{"compound": "HfSnSSe3", "space_group": "Pm", "system": "sheet, 1 layer", "method": "rVV10", "remark": "doubtful", "vacuum work function [eV]": 6.04}
{"compound": "Y4TaN5", "space_group": "I4", "system": "(110) surface plane, 21.1 Å film", "method": "DFT-HSE06", "vacuum work function [eV]": 2.61}